First-principles data

r²SCAN run on Pd₈CuGe₂(001) surface in Immm, No. 71, film 5.7 angstroms in thickness finished: electronic DOS in a window of about ±0.2 eV centered on the Fermi energy = 0.828 states/eV per atom
HSE06 run on calcium (Ca), (0001)-cut slab, with a thickness of about 13 Å finished: electronic DOS in a window of about ±0.2 eV centered on the Fermi energy = 0.987 states/eV per atom
r²SCAN run on ZrTiGe(101̄0) surface in P6̄2m, No. 189, film 12.2 angstroms in thickness finished: electronic DOS in a window of about ±0.2 eV centered on the Fermi energy = 0.931 states/eV per atom
TM run on FePt₅(101) surface in P4/mmm, No. 123, film 8.0 angstroms in thickness finished: electronic DOS in a window of about ±0.2 eV centered on the Fermi energy = 1.213 states/eV per atom, spin polarization around the Fermi energy = 0.96 %, largest on-site spin moment = 3.156 μB
HSE06 run on Sc4Rh2NiGa in R-3m, (10-10) surface, 5.2 Å film finished: electronic DOS in a window of about ±0.2 eV centered on the Fermi energy = 0.491 states/eV per atom
optB86b-vdW run on ThPb₃, (111)-cut slab, ≈11 Å thick, Pb → Bi substitution at the outermost Pb sites (remark: doubtful) finished: electronic DOS in a window of about ±0.2 eV centered on the Fermi energy = 0.753 states/eV per atom
r²SCAN+D3(BJ)-ATM run on ZrTiAg(001) surface in P4/nmm, No. 129, film 9.3 angstroms in thickness finished: electronic DOS in a window of about ±0.2 eV centered on the Fermi energy = 1.141 states/eV per atom
r²SCAN+SOC run on PdCuSn(001) surface in I4/mmm, No. 139, film 13.5 angstroms in thickness (remark: doubtful) finished: electronic DOS in a window of about ±0.2 eV centered on the Fermi energy = 0.538 states/eV per atom
HSE06 run on Ge₃Si₂C(112̄0) surface in P3m1, No. 156, film 5.6 angstroms in thickness finished: electronic DOS in a window of about ±0.2 eV centered on the Fermi energy = 0.193 states/eV per atom
HISS run on ScHfCo₂(110) surface in P4/mmm, No. 123, film 4.4 angstroms in thickness finished: electronic DOS in a window of about ±0.2 eV centered on the Fermi energy = 0.422 states/eV per atom, spin polarization around the Fermi energy = -3.46 %, largest on-site spin moment = 1.688 μB
HSE06 run on Ti₃AuAl₂(010) surface in Cmmm, No. 65, film 11.7 angstroms in thickness finished: electronic DOS in a window of about ±0.2 eV centered on the Fermi energy = 0.789 states/eV per atom
HSE06 run on Ru₂CoCuAl₂(110) surface in P4/mmm, No. 123, film 8.2 angstroms in thickness finished: electronic DOS in a window of about ±0.2 eV centered on the Fermi energy = 0.401 states/eV per atom
PBEsol run on CaPd₄In₂, (100)-cut slab, approximately 12 Å thick, indexed in the ordered unit cell, with Sr on the outermost Ca sites finished: electronic DOS in a window of about ±0.2 eV centered on the Fermi energy = 0.396 states/eV per atom
LDA run on Mg₄AgIn₅, (110)-cut slab, with a thickness of about 9 Å (remark: doubtful) finished: electronic DOS in a window of about ±0.2 eV centered on the Fermi energy = 0.506 states/eV per atom
r²SCAN run on Zr₆C₃O₂(110) surface in C2/m, No. 12, film 4.7 angstroms in thickness finished: electronic DOS in a window of about ±0.2 eV centered on the Fermi energy = 0.614 states/eV per atom
SCAN+rVV10 run on NbW₂Ge₂Si₄(110) surface in I4mm, No. 107, film 9.2 angstroms in thickness finished: electronic DOS in a window of about ±0.2 eV centered on the Fermi energy = 0.548 states/eV per atom
r²SCAN run on MgPt₂Al(100) surface in I4/mmm, No. 139, film 8.2 angstroms in thickness finished: electronic DOS in a window of about ±0.2 eV centered on the Fermi energy = 0.353 states/eV per atom
vdW-DF2 run on Np₂Ni₂In(100) surface in P4/mbm, No. 127, film 3.5 angstroms in thickness (remark: not the ground state) finished: electronic DOS in a window of about ±0.2 eV centered on the Fermi energy = 1.061 states/eV per atom, spin polarization around the Fermi energy = 50.02 %, largest on-site spin moment = 3.950 μB
PBEsol run on Zr₅AlPb₂(101) surface in I4/mcm, No. 140, film 4.9 angstroms in thickness finished: electronic DOS in a window of about ±0.2 eV centered on the Fermi energy = 1.213 states/eV per atom
HSE03 run on TiAl₃N₄(100) surface in I4/mmm, No. 139, film 8.2 angstroms in thickness finished: electronic DOS in a window of about ±0.2 eV centered on the Fermi energy = 0.245 states/eV per atom
r²SCAN run on AlB2, (10-11) film, about 10 Å thick, with In for the outermost Al finished: electronic DOS in a window of about ±0.2 eV centered on the Fermi energy = 0.137 states/eV per atom
MS1 run on NbMoS₂Se₂ in C2/m, No. 12, isolated sheet, 1-layer finished: electronic DOS in a window of about ±0.2 eV centered on the Fermi energy = 0.490 states/eV per atom
r²SCAN run on Hf₆Sn₂Ge, (101̄0)-cut slab, approximately 13 Å thick, indexed in the ordered unit cell, with Pb on the outermost Sn sites finished: electronic DOS in a window of about ±0.2 eV centered on the Fermi energy = 0.759 states/eV per atom
HSE06 run on InGeTe3 in P21/m, (010) surface, 10.6 Å film finished: electronic DOS in a window of about ±0.2 eV centered on the Fermi energy = 0.241 states/eV per atom
r²SCAN+D3(BJ)-ATM+SOC run on CaPtAl in Pnma, (100) surface, 3.5 Å film (remark: doubtful) finished: electronic DOS in a window of about ±0.2 eV centered on the Fermi energy = 0.561 states/eV per atom
TASK run on Pt₅Al(101̄0) surface in P6̄2m, No. 189, film 8.3 angstroms in thickness finished: electronic DOS in a window of about ±0.2 eV centered on the Fermi energy = 1.005 states/eV per atom
r²SCAN run on In2Ga2PSb3 in R-3m, (11-20) surface, 4.0 Å film finished: electronic DOS in a window of about ±0.2 eV centered on the Fermi energy = 0.220 states/eV per atom
r²SCAN+rVV10 run on CoPdP in P4/nmm, (100) surface, 8.9 Å film finished: electronic DOS in a window of about ±0.2 eV centered on the Fermi energy = 0.503 states/eV per atom
AM05 run on Pd₂NiAu(112̄0) surface in R3̄m, No. 166, film 4.1 angstroms in thickness finished: electronic DOS in a window of about ±0.2 eV centered on the Fermi energy = 1.509 states/eV per atom, spin polarization around the Fermi energy = -68.93 %, largest on-site spin moment = 0.973 μB
r²SCAN+rVV10 run on CoAu₂CuSn₄ in P3m1, No. 156 finished: electronic DOS in a window of about ±0.2 eV centered on the Fermi energy = 0.406 states/eV per atom
LDA run on BaPt₄Si₄, (100)-cut slab, approximately 13 Å thick, indexed in the ordered unit cell, with Ir on the outermost Pt sites (remark: doubtful) finished: electronic DOS in a window of about ±0.2 eV centered on the Fermi energy = 0.325 states/eV per atom
PBEsol run on Ta₂Mo₃(0001) surface in R3̄m, No. 166, film 9.3 angstroms in thickness finished: electronic DOS in a window of about ±0.2 eV centered on the Fermi energy = 1.087 states/eV per atom